Relaxed structures from a DFT study of Al on Ga's site next to Cd on Ga's site in GaN (P63mc)

They can include metastable forms, forms that only their symmetry keeps from distorting, and reference structures, such as a clean host or a free molecule. Many lattices were held, and may come from another functional. Learned potentials proposed many of the starting structures, and made any amorphous part.

A supercell with the defect (1 Al, 1 Cd, 76 Ga and 78 N atoms, charge -1), relaxed in r2SCAN:
156
Lattice="11.1438 -2.7574 5.1846 -1.592 -8.2721 10.3692 6.3679 -5.5148 -10.3692" pbc="T T T"
N 7.958 -6.429 -8.417
Ga 6.37 -7.354 -7.777
N 6.375 -7.353 -5.824
N 12.739 -7.357 -5.824
N 9.556 -7.348 -5.833
N 4.777 -4.593 -5.836
Ga 6.37 -9.189 -5.167
Ga 4.78 -6.43 -5.194
Ga 7.966 -6.426 -5.196
Ga 11.147 -6.435 -5.185
N 9.566 -9.183 -3.253
N 4.764 -6.424 -3.253
N 7.975 -6.425 -3.254
N 6.365 -9.192 -3.214
N 12.74 -9.191 -3.234
N 15.921 -9.195 -3.23
N 11.147 -6.433 -3.231
N 3.181 -3.672 -3.234
N 6.367 -3.684 -3.221
Ga 4.751 -10.126 -2.593
Ga 7.984 -10.122 -2.604
Ga 11.145 -10.104 -2.585
Ga 14.329 -10.109 -2.592
Ga 9.549 -7.354 -2.594
Ga 12.738 -7.353 -2.594
Ga 6.369 -7.326 -2.606
Ga 15.927 -7.348 -2.607
Ga 4.77 -4.595 -2.585
Ga 7.961 -4.599 -2.581
N 4.58 -10.27 -0.7
N 8.151 -10.218 -0.715
N 6.369 -7.138 -0.715
N 6.32 -12.839 -0.623
N 11.191 -10.11 -0.637
N 14.341 -10.109 -0.645
N 3.187 -7.359 -0.639
N 9.556 -7.352 -0.639
N 12.741 -7.35 -0.639
N 4.751 -4.556 -0.636
N 7.985 -4.561 -0.633
N 11.148 -4.593 -0.634
N 3.171 -1.823 -0.635
Al 4.745 -11.965 -0.014
Ga 7.971 -11.963 -0.006
Ga 11.143 -11.95 -0.006
Ga 14.327 -11.947 -0.007
Cd 6.356 -9.201 0.004
Ga 9.58 -9.205 -0.004
Ga 12.758 -9.189 0.004
Ga 4.774 -6.406 -0.007
Ga 7.964 -6.409 -0.003
Ga 11.143 -6.436 0
Ga 14.331 -6.431 -0.003
Ga 3.168 -3.659 0.005
Ga 6.371 -3.681 -0.004
Ga 1.582 -0.899 -0.003
N 4.769 -11.949 1.893
N 11.139 -11.948 1.949
N 14.314 -11.943 1.936
N 9.555 -14.711 1.954
N 7.961 -11.95 1.954
N 3.178 -9.195 1.952
N 9.555 -9.194 1.957
N 12.739 -9.189 1.957
N 1.595 -6.434 1.953
N 4.776 -6.43 1.954
N 7.959 -6.432 1.957
N 11.142 -6.435 1.955
N 3.178 -3.672 1.957
N 6.369 -3.678 1.953
N 9.553 -3.673 1.959
N 6.365 -9.192 2.189
Ga 6.357 -12.852 2.576
Ga 9.548 -12.868 2.589
Ga 12.731 -12.864 2.594
Ga 4.766 -10.122 2.612
Ga 7.966 -10.114 2.624
Ga 11.145 -10.11 2.592
Ga 14.333 -10.112 2.591
Ga 3.19 -7.359 2.587
Ga 9.546 -7.357 2.59
Ga 12.735 -7.352 2.593
Ga 6.367 -7.345 2.625
Ga 1.59 -4.597 2.595
Ga 4.773 -4.595 2.588
Ga 7.961 -4.597 2.592
Ga 11.142 -4.596 2.594
Ga 3.183 -1.832 2.587
Ga 6.371 -1.84 2.592
N 6.36 -12.86 4.534
N 9.538 -12.872 4.544
N 12.689 -12.869 4.543
N 1.588 -10.107 4.546
N 11.145 -10.109 4.548
N 3.187 -7.355 4.544
N 9.549 -7.353 4.549
N 12.733 -7.354 4.547
N 1.592 -4.596 4.547
N 4.776 -4.594 4.541
N 7.958 -4.6 4.547
N 11.143 -4.601 4.547
N 14.347 -15.641 4.565
N 4.755 -10.126 4.575
N 7.978 -10.12 4.583
N 6.365 -7.332 4.584
Ga 12.744 -14.707 5.178
Ga 4.771 -11.956 5.197
Ga 7.953 -11.955 5.192
Ga 14.306 -11.972 5.174
Ga 11.123 -11.949 5.184
Ga 3.18 -9.191 5.194
Ga 6.364 -9.193 5.162
Ga 9.557 -9.19 5.196
Ga 12.742 -9.196 5.183
Ga 1.592 -6.44 5.179
Ga 4.77 -6.428 5.197
Ga 7.96 -6.433 5.197
Ga 11.143 -6.438 5.184
Ga 3.188 -3.671 5.175
Ga 6.368 -3.68 5.184
Ga 9.548 -3.685 5.185
N 12.735 -14.705 7.135
N 7.959 -11.951 7.144
N 11.137 -11.949 7.138
N 3.182 -9.194 7.145
N 6.365 -9.193 7.131
N 9.557 -9.186 7.147
N 1.588 -6.451 7.122
N 4.769 -6.43 7.149
N 7.962 -6.434 7.148
N 11.145 -6.434 7.137
Ga 9.549 -12.868 7.781
Ga 12.732 -12.866 7.774
Ga 1.589 -10.107 7.781
Ga 4.778 -10.113 7.776
Ga 7.957 -10.108 7.77
Ga 11.147 -10.111 7.773
Ga 3.178 -7.354 7.787
Ga 6.364 -7.357 7.773
Ga -0.006 -7.345 7.784
Ga 9.555 -7.349 7.783
N 4.784 -10.115 9.731
N 7.966 -10.099 9.723
N 11.147 -10.113 9.722
N 3.198 -7.387 9.735
N 6.37 -7.357 9.727
N 9.558 -7.347 9.732
Ga 7.971 -11.93 10.374
Ga 11.145 -11.946 10.375
Ga 3.191 -9.205 10.371
Ga 6.372 -9.191 10.37
Ga 9.557 -9.19 10.359
N 11.142 -11.946 12.328
N 6.373 -9.193 12.327
N 9.551 -9.205 12.297
Ga 7.967 -10.108 12.976

A supercell with the defect (1 Cd, 77 Ga and 78 N atoms, charge -1), relaxed in r2SCAN:
156
Lattice="11.1438 -2.7574 5.1846 -1.592 -8.2721 10.3692 6.3679 -5.5148 -10.3692" pbc="T T T"
N 7.962 -6.436 -8.414
Ga 6.366 -7.343 -7.781
N 9.538 -7.358 -5.824
N 12.689 -7.355 -5.825
N 6.363 -7.348 -5.826
N 4.755 -4.608 -5.784
Ga 6.375 -9.187 -5.193
Ga 4.771 -6.441 -5.17
Ga 7.956 -6.439 -5.173
Ga 11.123 -6.435 -5.183
N 6.384 -9.184 -3.252
N 9.555 -9.191 -3.231
N 12.735 -9.192 -3.234
N 15.914 -9.192 -3.232
N 4.776 -6.442 -3.22
N 7.961 -6.436 -3.223
N 11.138 -6.434 -3.23
N 3.181 -3.679 -3.222
N 6.367 -3.678 -3.235
Ga 4.777 -10.083 -2.603
Ga 7.958 -10.112 -2.593
Ga 11.145 -10.11 -2.593
Ga 14.329 -10.11 -2.595
Ga 6.37 -7.357 -2.582
Ga 9.55 -7.355 -2.587
Ga 12.734 -7.352 -2.594
Ga 15.911 -7.358 -2.559
Ga 4.778 -4.598 -2.594
Ga 7.958 -4.593 -2.597
N 6.562 -12.977 -0.715
N 4.779 -9.888 -0.714
N 7.965 -10.11 -0.638
N 11.149 -10.107 -0.638
N 14.326 -10.11 -0.642
N 9.557 -7.351 -0.635
N 12.734 -7.351 -0.639
N 3.161 -7.314 -0.636
N 6.393 -7.317 -0.634
N 4.787 -4.602 -0.64
N 7.968 -4.585 -0.645
N 11.148 -4.599 -0.647
N 3.208 -1.875 -0.635
Ga 7.991 -11.961 -0.004
Cd 4.776 -11.949 0.008
Ga 11.166 -11.947 0.004
Ga 14.332 -11.948 -0.008
Ga 3.183 -9.163 -0.005
Ga 6.375 -9.163 -0.003
Ga 9.552 -9.192 0.001
Ga 12.738 -9.187 0.002
Ga 4.779 -6.437 -0.004
Ga 7.972 -6.417 0.003
Ga 11.146 -6.434 0.002
Ga 14.322 -6.433 0.013
Ga 3.195 -3.693 -0.001
Ga 6.373 -3.677 -0.001
Ga 1.618 -0.936 -0.005
N 14.316 -11.941 1.933
N 9.552 -3.691 1.932
N 9.548 -14.705 1.951
N 7.964 -11.951 1.957
N 11.147 -11.946 1.957
N 3.185 -9.188 1.955
N 6.368 -9.19 1.957
N 9.55 -9.192 1.955
N 12.733 -9.188 1.954
N 1.588 -6.431 1.955
N 4.776 -6.436 1.953
N 7.962 -6.434 1.955
N 11.142 -6.435 1.955
N 3.187 -3.681 1.953
N 6.369 -3.677 1.953
N 4.774 -11.949 2.192
Ga 6.374 -12.872 2.624
Ga 9.553 -12.867 2.592
Ga 12.74 -12.869 2.592
Ga 4.776 -10.102 2.625
Ga 7.955 -10.115 2.591
Ga 11.143 -10.11 2.594
Ga 14.323 -10.112 2.6
Ga 3.182 -7.354 2.589
Ga 6.369 -7.355 2.591
Ga 9.551 -7.353 2.593
Ga 12.733 -7.351 2.598
Ga 1.591 -4.591 2.588
Ga 4.777 -4.598 2.591
Ga 7.963 -4.596 2.597
Ga 11.143 -4.59 2.591
Ga 3.182 -1.839 2.59
Ga 6.365 -1.836 2.592
N 14.135 -15.733 4.467
N 9.552 -12.867 4.548
N 12.736 -12.867 4.546
N 1.597 -10.113 4.543
N 7.957 -10.111 4.549
N 11.139 -10.11 4.547
N 3.182 -7.352 4.541
N 6.362 -7.363 4.547
N 9.551 -7.357 4.547
N 12.729 -7.344 4.55
N 1.594 -4.593 4.536
N 4.771 -4.601 4.544
N 7.936 -4.633 4.546
N 11.142 -4.593 4.545
N 6.387 -12.878 4.584
N 4.773 -10.091 4.585
Ga 12.706 -14.719 5.178
Ga 4.774 -11.951 5.167
Ga 11.148 -11.952 5.183
Ga 7.965 -11.948 5.195
Ga 3.179 -9.185 5.197
Ga 6.368 -9.193 5.198
Ga 9.549 -9.193 5.186
Ga 12.723 -9.178 5.187
Ga 1.595 -6.429 5.176
Ga 4.774 -6.438 5.183
Ga 7.95 -6.45 5.186
Ga 11.139 -6.425 5.184
Ga 3.183 -3.679 5.183
Ga 6.364 -3.679 5.178
Ga 9.526 -3.691 5.177
N 12.73 -14.71 7.139
N 7.965 -11.944 7.147
N 11.147 -11.949 7.138
N 3.179 -9.187 7.148
N 6.372 -9.192 7.149
N 9.553 -9.19 7.138
N 1.608 -6.425 7.116
N 4.78 -6.433 7.135
N 7.961 -6.438 7.139
N 11.142 -6.43 7.137
Ga 9.554 -12.869 7.774
Ga 12.744 -12.872 7.772
Ga 1.589 -10.112 7.787
Ga 4.773 -10.113 7.773
Ga 7.964 -10.107 7.783
Ga 11.143 -10.111 7.777
Ga 0.025 -7.365 7.765
Ga 6.369 -7.352 7.777
Ga 9.554 -7.351 7.777
Ga 3.186 -7.347 7.784
N 4.78 -10.114 9.725
N 7.967 -10.105 9.733
N 11.144 -10.111 9.729
N 3.233 -7.352 9.733
N 6.381 -7.351 9.723
N 9.559 -7.352 9.728
Ga 11.147 -11.955 10.36
Ga 7.966 -11.948 10.36
Ga 3.188 -9.192 10.366
Ga 6.366 -9.187 10.36
Ga 9.556 -9.189 10.383
N 11.145 -11.965 12.302
N 6.352 -9.183 12.301
N 9.554 -9.19 12.335
Ga 7.937 -10.121 12.948
